When triclinic SiGe$_{7}$O$_{16}$ [P1, triclinic] is calculated with r2SCAN, the maximum zone-centre vibrational frequency of the computational cell is 1104 cm⁻¹ and the ΔE$_{mix}$ vs. C2/c SiO$_{2}$ and C2/c GeO$_{2}$ is 3.342 meV per atom.
When triclinic Cs$_{2}$KRbAgAuP$_{2}$ [P1, triclinic] is calculated with PBEsol, the cell volume per atom is 31.0 Å³/atom.
We ran rev-vdW-DF2 on h-BN (under biaxial strain of -2.4% in the (0001) plane) and found that its theoretical energy gap is 4.25 eV. Measurements on unstrained BN (hexagonal, P63/mmc) find a band gap of 5.96 eV (indirect).
When rhombohedral In$_{7}$NAs$_{6}$ [R3m, rhombohedral] (using the In$_{7}$NP$_{6}$ cell parameters) is calculated with HSE06, the theoretical energy gap is 0.00 eV.